Simulation summary

When Ag(C3H2O4)(OH)²⁻ (aq) (linear, singlet, ligand bound by 1 carboxyl O; ligand, in any protonation state: malonate) is calculated with ωB97M-V/SMD//B3LYP-D4 with no outer waters, the IAO charge on Ag is 0.64 e, the Knizia IAO charge on the malonate ligand is -1.83 e, the IAO charge on the hydroxide ligand is -0.81 e and the q_IAO(most positive H) is 0.365 e.